Simulation summary

Formula, Space group, System, Theory, Result
(11-20)-oriented SrInAlGe2 surface, P3m1, 6.5 Å thin film, HSE12s, electron affinity 3.91 eV
HfSn2S6, P-3m1, -, HSE06+D3(BJ), theoretical widest band gap in the vicinity of the Fermi level 2.018 eV; theoretical energy separation between the highest filled and lowest empty states 2.018 eV